DFT results

At the MACE-MPA-0 (machine-learned potential) level, Ta3C2N [R32] shows a shear modulus (Hill average) of 98.00 GPa, a Young's modulus (Hill average) of 266.2 GPa, a highest zone-centre vibration of the computed cell of 506.6 cm⁻¹, an energy of mixing from TaN and TaC in the P-6m2 structure of 44.60 meV/atom, a Poisson's ratio (Hill average) of 0.358 and a longitudinal speed of sound in a polycrystal of 5.616 km/s.
At the MACE-MPA-0 (machine-learned potential) level, Al2InGaN2As2 [Cmm2] (remark: doubtful: it relaxed to a cell whose proportions differ from the given one's by over 8%) shows a shear modulus (Hill average) of 27.41 GPa, a Young's modulus (Hill average) of 74.57 GPa and a highest zone-centre vibration of the computed cell of 588.3 cm⁻¹.
According to PET-OMat-S (machine-learned potential), InGa3C3 [P-6m2] has a shear modulus (Hill average) of 48.65 GPa, a Young's modulus (Hill average) of 127.2 GPa, an elastic constant C11 of 217.0 GPa, an elastic constant C12 of 90.30 GPa, an elastic constant C13 of 40.63 GPa and an elastic constant C33 of 218.0 GPa.
At the DFT (PBEsol) level, Ba2CaNBi [P4/mmm] (remark: doubtful) shows a shear modulus (Hill average) of 31.94 GPa, a Young's modulus (Hill average) of 77.12 GPa, a Poisson's ratio (Hill average) of 0.207, a longitudinal speed of sound in a polycrystal of 3.826 km/s, a transverse speed of sound in a polycrystal of 2.325 km/s and an elastic Debye temperature of 245.5 K.
According to SevenNet-0+D3(BJ) (machine-learned potential), MgSn3O4 [I4mm] has a shear modulus (Hill average) of 12.31 GPa, a Young's modulus (Hill average) of 31.84 GPa, an elastic constant C11 of 135.0 GPa, an elastic constant C12 of 3.56 GPa, an elastic constant C13 of 1.07 GPa and an elastic constant C33 of 22.71 GPa.
According to DFT (PBE), PbSi2Ge3 [I-4m2] has a shear modulus (Hill average) of 34.52 GPa, a Young's modulus (Hill average) of 86.01 GPa, an elastic constant C11 of 106.8 GPa, an elastic constant C12 of 27.64 GPa, an elastic constant C13 of 37.21 GPa and an elastic constant C33 of 90.21 GPa.
At the MACE-MPA-0 (machine-learned potential) level, Mo4Re [C2/m] shows a shear modulus (Hill average) of 112.7 GPa, a Young's modulus (Hill average) of 301.5 GPa, a Poisson's ratio (Hill average) of 0.338, a longitudinal speed of sound in a polycrystal of 6.134 km/s, a transverse speed of sound in a polycrystal of 3.038 km/s and an elastic Debye temperature of 407.2 K. As measured, Mo0.8Re0.2 (alloy, β (bcc)) has a Debye temperature of 420 K (calorimetric).
At the PET-OMat-S (machine-learned potential) level, Cs2SnPbI6 [Pmn2_1] shows a shear modulus (Hill average) of 4.43 GPa, a Young's modulus (Hill average) of 11.47 GPa, a highest zone-centre vibration of the computed cell of 126.7 cm⁻¹, an energy of mixing from CsPbI3 and CsSnI3 in the Pnma structure of 0.080 meV/atom, a Poisson's ratio (Hill average) of 0.294 and a longitudinal speed of sound in a polycrystal of 1.798 km/s.
According to PET-OMat-S (machine-learned potential), Al6As4BiSb [C222] has a shear modulus (Hill average) of 33.52 GPa, a Young's modulus (Hill average) of 84.16 GPa, a highest zone-centre vibration of the computed cell of 355.1 cm⁻¹ and an energy of mixing from Al3As2Bi and Al3As2Sb in the I-4m2 structure of 0.483 meV/atom.
At the PET-MAD-S 1.6 (machine-learned potential) level, In5GaAs3Sb3 [Pm] shows a shear modulus (Hill average) of 23.56 GPa and a Young's modulus (Hill average) of 61.00 GPa.
According to SevenNet-0 (machine-learned potential), Cs3Mg3BrCl8 [Cm] has a shear modulus (Hill average) of 8.79 GPa, a Young's modulus (Hill average) of 22.86 GPa, a highest zone-centre vibration of the computed cell of 296.3 cm⁻¹, an energy of mixing from CsMgCl3 and CsMgBr3 in the R-3m structure of 0.426 meV/atom, a Poisson's ratio (Hill average) of 0.301 and a longitudinal speed of sound in a polycrystal of 3.127 km/s.
At the DFT (PBEsol) level, AlGaO3 [R-3] shows a shear modulus (Hill average) of 117.2 GPa, a Young's modulus (Hill average) of 300.6 GPa, an elastic constant C11 of 422.5 GPa, an elastic constant C12 of 166.5 GPa, an elastic constant C13 of 125.4 GPa and an elastic constant C33 of 398.4 GPa.